r2SCAN predicts that KGeTaO5 [P-1] has a density of 5.77 g/cm³, an energy above competing phases of 19 meV/atom and a cohesive energy of 5.86 eV/atom.

r2SCAN gives Ag4Mg3TeO8 [R-3m] a density of 6.15 g/cm³, an energy above competing phases of 16 meV/atom and a cohesive energy of 4.10 eV/atom.

r2SCAN+rVV10 predicts that Rb2MgS3 [P-1] (no spin) has a density of 2.74 g/cm³ and a cohesive energy of 3.39 eV/atom.

r2SCAN predicts that Ti3P4 [R-3m] has a density of 3.80 g/cm³, an energy above competing phases of 109 meV/atom, a cohesive energy of 4.96 eV/atom and a states at Fermi level of 0.49 per eV per atom.

r2SCAN+rVV10 gives ordered Sn0.5Ge0.5Te [Pm] a density of 6.15 g/cm³, an energy above competing phases of 34 meV/atom and a cohesive energy of 3.28 eV/atom.

HSE06 predicts that tetragonal scheelite BiVO4 [I4_1/a] has a density of 7.09 g/cm³. Measurements on BiVO4 (pucherite, Pbcn) find a density of 6.63 g/cm³ (calculated from unit cell, X-ray).

r2SCAN gives Lu2Ge2O7 [C2/m] (no spin) a density of 6.76 g/cm³ and a cohesive energy of 6.11 eV/atom.

r2SCAN gives β-OsP4 [P-1] a density of 6.66 g/cm³, an energy above competing phases of -35 meV/atom and a cohesive energy of 4.80 eV/atom. Experiment gives OsP4 (P-1) a density of 6.73 g/cm³ (h (triclinic), 298 K, X-ray density).

r2SCAN gives Mo3Ni11C2 [Cmmm] a density of 8.99 g/cm³, an energy above competing phases of 231 meV/atom, a cohesive energy of 5.01 eV/atom and a states at Fermi level of 0.76 per eV per atom.

r2SCAN predicts that CaTa2O6 [Pbcn] has a density of 7.28 g/cm³, an energy above competing phases of 24 meV/atom and a cohesive energy of 7.13 eV/atom.

r2SCAN predicts that YRhWO6 [Pna2_1] has a density of 7.42 g/cm³, an energy above competing phases of 4 meV/atom and a cohesive energy of 6.27 eV/atom.

r2SCAN+rVV10 predicts that Li3Zn2SbO6 [C2/m] has a density of 5.38 g/cm³, an energy above competing phases of 5 meV/atom and a cohesive energy of 4.25 eV/atom.

r2SCAN+rVV10 predicts that Sr2La3Ge3 [P6_3/mcm] has a density of 5.41 g/cm³, an energy above competing phases of 53 meV/atom, a cohesive energy of 4.37 eV/atom and a states at Fermi level of 0.08 per eV per atom.

r2SCAN+rVV10 gives La2SnBi [Cmcm] a density of 7.34 g/cm³, an energy above competing phases of 26 meV/atom, a cohesive energy of 4.72 eV/atom and a states at Fermi level of 0.50 per eV per atom.

r2SCAN gives Zr5AsP3 [Cm] a density of 5.70 g/cm³, an energy above competing phases of 155 meV/atom, a cohesive energy of 5.89 eV/atom and a states at Fermi level of 0.48 per eV per atom.

r2SCANh predicts that Nd2Ir2O7 pyrochlore has a density of 9.34 g/cm³ and an energy above competing phases of -2 meV/atom.